Li2MnCl5 (space group Cm) by r2SCAN+SOC => orbital moments (spins along [0.07 0 1], Mn) -0.006 μB, orbital moments (spins along [1 0 0.87], Mn) 0.006 μB
FePd6Ga (space group P4/mmm) by r2SCAN+SOC => orbital moments (spins along c, Fe) 0.054 μB, orbital moments (spins along a, Fe) 0.056 μB
Mn2Ni3Ge (space group R-3m) by r2SCAN+SOC => orbital moments (spins along c, Mn) 0.014 μB, orbital moments (spins along a, Mn) 0.013 μB
NaMgMoF6 (space group P-31c) by r2SCAN+SOC => orbital moments (spins along c, Mo) -0.075 μB, orbital moments (spins along [1 −1 0], Mo) -0.064 μB
MgMnO2 (space group R-3m) by r2SCAN+SOC => orbital moments (spins along [0.50 1 −0.32], Mn) 0.002 μB, orbital moments (spins along [0.50 1 0.09], Mn) 0.002 μB
FeZn4 (space group I4/m) by r2SCAN+SOC => orbital moments (spins along c, Fe) 0.053 μB, orbital moments (spins along a, Fe) 0.058 μB
MnRhSe2 (space group Pmm2) by r2SCAN+SOC => orbital moments (spins along c, Mn) 0.009 μB, orbital moments (spins along b, Mn) 0.019 μB
Fe2RuZnN (space group P4/mmm) by r2SCAN+SOC => orbital moments (spins along c, Fe) 0.045 μB, orbital moments (spins along a, Fe) 0.050 μB
ScTiCo4Al2 (space group P4/mmm) by r2SCAN+SOC => orbital moments (spins along [1 −1 0], Co) 0.036 μB, orbital moments (spins along c, Co) 0.036 μB
D023 MnPd3 (space group I4/mmm) by r2SCAN+SOC => orbital moments (spins along c, Mn) 0.013 μB, orbital moments (spins along a, Mn) 0.014 μB
La3MnGaSe7 (space group P63) by r2SCAN+SOC => orbital moments (spins along c, Mn) 0.016 μB, orbital moments (spins along a, Mn) 0.017 μB
CuCrVS4 (space group Imma) by r2SCAN+SOC => orbital moments (spins along b, Cr) -0.018 μB, orbital moments (spins along c, Cr) -0.017 μB
Co2MnGe (space group P4/mmm) by r2SCAN+SOC => orbital moments (spins along c, Co) 0.022 μB, orbital moments (spins along c, Mn) 0.016 μB, orbital moments (spins along a, Co) 0.024 μB, orbital moments (spins along a, Mn) 0.017 μB
KFeCr2O8 (space group C2/m) by r2SCAN+SOC => orbital moments (spins along [0.97 0 1], Fe) 0.014 μB, orbital moments (spins along b, Fe) 0.013 μB
VWCo6 (space group P-6m2) by r2SCAN+SOC => orbital moments (spins along c, W) 0.000 μB, orbital moments (spins along a, W) 0.009 μB
Lu2CoAl3 (space group P63/mmc) by r2SCAN+SOC => orbital moments (spins along [120], Lu) -0.006 μB
YCr3Fe9 (space group Imm2) by r2SCAN+SOC => orbital moments (spins along [0 −0.38 1], Y) -0.007 μB, orbital moments (spins along a, Y) -0.005 μB
Cr2NiRh (space group Pmmn) by r2SCAN+SOC => orbital moments (spins along b, Cr) 0.003 μB, orbital moments (spins along a, Cr) 0.001 μB
Mg3MnCo8 (space group R3m) by r2SCAN+SOC => orbital moments (spins along c, Mn) 0.018 μB, orbital moments (spins along a, Mn) 0.018 μB
Mn3Ni4Al (space group I4/mmm) by r2SCAN+SOC => orbital moments (spins along c, Al) -0.002 μB, orbital moments (spins along a, Al) -0.002 μB
Ca3Mn4Ge4 (space group I-43m) by r2SCAN+SOC => orbital moments (spins along b, Mn) 0.011 μB, orbital moments (spins along a, Mn) 0.014 μB
Ba2IrO5 (space group Pnma) by r2SCAN+SOC => orbital moments (spins along c, Ir) -0.032 μB, orbital moments (spins along a, Ir) -0.026 μB
V2WMn (space group P4/mmm) by r2SCAN+SOC => orbital moments (spins along c, Mn) 0.017 μB, orbital moments (spins along a, Mn) 0.019 μB
MnNiRh14 (space group P4/mmm) by r2SCAN+SOC => orbital moments (spins along c, Mn) 0.024 μB, orbital moments (spins along [110], Mn) 0.031 μB, orbital moments (spins along [110], Ni) 0.060 μB